Simulation summary

crystal	case	theory	remark	result
interstitial H in amorphous In-Mg oxide (In:Mg = 5:1)	145-atom sample no. 1	HISS + transition-state theory with r2SCAN prefactors	a learned potential made the glass; the activation energy is too high, to judge by measurements on In-Ga-Zn oxides	Arrhenius activation energy of the defect diffusivity (q = +1, 100–400 °C) 1.35 eV; log10 D0 (cm²/s), q = +1, 100–400 °C -1.7
H interstitial in amorphous InGaZnO₄ (cooling rate 270 K/ps)	realization no. 8 of the 168-atom cell	HISS + transition-state theory with r2SCAN prefactors	a learned potential made the glass; the activation energy is too high, to judge by measurements	Arrhenius activation energy of the defect diffusivity (q = +1, 100–400 °C) 0.98 eV; log10 D0 (cm²/s), q = +1, 100–400 °C -2.2
H interstitial in amorphous In-Hf-O (In:Hf = 5:1)	realization no. 6 of the 155-atom cell	HSE06 (relaxed in HSE06) + transition-state theory with r2SCAN prefactors	a learned potential made the glass; the activation energy is too high, to judge by measurements on In-Ga-Zn oxides	Arrhenius activation energy of the defect diffusivity (q = +1, 100–400 °C) 1.64 eV; log10 D0 (cm²/s), q = +1, 100–400 °C 0.2
H interstitial in amorphous In-Ga-O (In:Ga = 2:1)	realization no. 3 of the 180-atom cell	r2SCAN + transition-state theory	a learned potential made the glass; the activation energy is too high, to judge by measurements	Arrhenius activation energy of the defect diffusivity (q = +1, 100–400 °C) 1.23 eV; log10 D0 (cm²/s), q = +1, 100–400 °C -1.3
interstitial H in amorphous In-Ga-Mg oxide (In:Ga:Mg = 1:1:1)	154-atom sample no. 1	DD-PBE0 + transition-state theory with r2SCAN prefactors	a learned potential made the glass; the activation energy is too high, to judge by measurements on In-Ga-Zn oxides; corrected for the glass's own relaxation	Arrhenius activation energy of the defect diffusivity (q = +1, 100–400 °C) 1.43 eV; log10 D0 (cm²/s), q = +1, 100–400 °C -0.4
oxygen vacancy point defect in non-crystalline In₂O₃	realization no. 2 of the 180-atom cell	DD-PBE0 + transition-state theory with r2SCAN prefactors	a learned potential made the glass; not checked against measurements; corrected for the glass's own relaxation	Arrhenius activation energy of the defect diffusivity (q = +2, 100–400 °C) 1.32 eV; log10 D0 (cm²/s), q = +2, 100–400 °C -0.7
interstitial H in amorphous In-W oxide (In:W = 5:1)	165-atom sample no. 3	DD-PBE0 + transition-state theory with r2SCAN prefactors	a learned potential made the glass; the activation energy is too high, to judge by measurements on In-Ga-Zn oxides	Arrhenius activation energy of the defect diffusivity (q = +1, 100–400 °C) 1.12 eV; log10 D0 (cm²/s), q = +1, 100–400 °C -1.7